DFT results

Task: estimate the HSE result for an isolated sheet of Te2SeO7.
Answer: calculated largest E_g near the Fermi energy 4.534 eV and calculated E_gap (HOMO-LUMO) 4.534 eV

In the lab, In0.25Ga0.75As (alloy, F-43m) shows a band gap of 1.18 eV (film, strained on GaAs, optical measurement).
Q: What does HSE give for a neutral As-on-In antisite in InGa3As4 [Pm] (32-atom cell)?
A: The calculated largest E_g near the Fermi energy is 0.267 eV and the calculated E_gap (HOMO-LUMO) is 0.267 eV.

Q: What does DD-RSH-CAM give for a neutral O vacancy (next to 1 B) in Ba2PbB6O12 [R-3] (42-atom cell)?
A: The calculated largest E_g near the Fermi energy is 5.009 eV and the calculated E_gap (HOMO-LUMO) is 5.009 eV.

Task: estimate the r²SCAN result for I substituting for Cl in a sheet of HfS2Cl2 (1 in 12).
Answer: calculated largest E_g near the Fermi energy 2.129 eV and calculated E_gap (HOMO-LUMO) 2.129 eV

Q: What does HSE06+D3(BJ) give for WMoSSe3 [P21/m, monoclinic]?
A: The calculated largest E_g near the Fermi energy is 1.384 eV and the calculated E_gap (HOMO-LUMO) is 1.384 eV.

Task: estimate the r²SCAN result for Hg on the Zn site (Hg(Zn)) in Be3ZnO4 [I-42m, tetragonal] (1-in-4 replacement).
Answer: calculated largest E_g near the Fermi energy 3.403 eV and calculated E_gap (HOMO-LUMO) 3.403 eV

Task: estimate the TASK result for a neutral S antisite on the I site (S(I)) (3-fold site) in Sb2SSeI2 [Pm, monoclinic] (24-atom simulation cell).
Answer: calculated largest E_g near the Fermi energy 1.695 eV and calculated E_gap (HOMO-LUMO) 0.000 eV

Task: estimate the DD-r²SCANH result for γ-germanium(IV) nitride [Fd-3m, cubic].
Answer: calculated largest E_g near the Fermi energy 3.788 eV and calculated E_gap (HOMO-LUMO) 3.788 eV

In experiments on undoped MgTi2O5 (Cmcm), the band gap is 3.6 eV (298 K).
Task: estimate the r²SCAN result for Co on the Ti site (Co(Ti)) in pseudobrookite-type magnesium dititanate (1-in-12 replacement) (remark: doubtful).
Answer: calculated largest E_g near the Fermi energy 0.808 eV and calculated E_gap (HOMO-LUMO) 0.797 eV

Task: estimate the mBEEF result for the neutral S vacancy (V(S)) (site 2 of 4) in Mg3Zn3S4Se2 [Cm, monoclinic] (36-atom simulation cell).
Answer: calculated largest E_g near the Fermi energy 1.864 eV and calculated E_gap (HOMO-LUMO) 1.864 eV

Q: What does r²SCAN+rVV10 give for Br on the Se site (Br(Se)) (next to 1 Cu and 2 Sc) in BaScCuSe3 [P21/m, monoclinic] (1-in-12 replacement)?
A: The calculated largest E_g near the Fermi energy is 0.501 eV and the calculated E_gap (HOMO-LUMO) is 0.000 eV.

Task: estimate the GGA-PBEsol result for Cs2NpBr6 [Fm-3m, cubic].
Answer: calculated largest E_g near the Fermi energy 0.341 eV

Task: estimate the HSE result for a neutral H interstitial in ScAgH4Cr2O10 [P-1] (36-atom cell) (remark: doubtful).
Answer: calculated largest E_g near the Fermi energy 2.605 eV

Q: What does GGA-PBEsol give for Zn4STe3 [Amm2, orthorhombic]?
A: The calculated largest E_g near the Fermi energy is 0.474 eV and the calculated E_gap (HOMO-LUMO) is 0.474 eV.

Q: What does HSE give for Se on the S site (Se(S)) (next to 1 In, 2 Mg and 1 Sc) in MgScInS4 [Imma, orthorhombic] (1-in-16 replacement)?
A: The calculated largest E_g near the Fermi energy is 1.559 eV and the calculated E_gap (HOMO-LUMO) is 1.559 eV.

Task: estimate the TASK result for the neutral Te vacancy (V(Te)) (site 2 of 4) in Sn2Ge3SeTe4 [Cm, monoclinic] (30-atom simulation cell).
Answer: calculated largest E_g near the Fermi energy 0.317 eV and calculated E_gap (HOMO-LUMO) 0.317 eV